DFT results

an N vacancy near the interface of Al2O3 on GaN(0001), 0.9 Å into the GaN from interface 2, the N face, (000-1), of GaN against Al2O3; HSE06 (remark: one site in one model; includes a wider rearrangement of the stack; the defect moves or rebonds away from this site; an unsure charge correction; this method missed its lab check); Fermi level position above the GaN VBM where the stable charge state changes between +3 and +1: 1.38 eV
H interstitial near the SiO2/GaN(1-100) interface, 5.3 Å into the GaN layer from interface 1, coordination 1 N (q = +1) and 3 Ga (q = -1); HISS (remark: one site in one model; one charge is only metastable; its depth differs with its charge; the same calculation in HSE06 missed its lab check); Fermi level position above the GaN VBM where the stable charge state changes between +1 and 0: 4.18 eV